Simulation summary

| Crystal | Space group | Theory | Result | observed |
|---|---|---|---|---|
| NiTiF6 | P-31c | r2SCAN+U | D_calc 3.83 g/cm^3; signed distance to the hull of all other phases (positive above) 7 meV atom⁻¹ | - |
| BeCN2 | P63/mmc | r2SCAN+rVV10 | net magnetic moment μ 0.00 μB/atom | - |
| elemental chromium | Im-3m | DFT-r2SCAN | rigidity modulus 122 GPa; Young modulus 266 GPa | shear modulus 121 GPa (isotropic-solid value), Young's modulus 289 GPa (293 K) |
| NaRh2H7 | Cmmm | DFT-r2SCAN | D_calc 4.81 g/cm^3; signed distance to the hull of all other phases (positive above) 26 meV atom⁻¹; atomisation energy per atom 2.98 eV per atom; DOS(EF) 0.13 per eV per atom | - |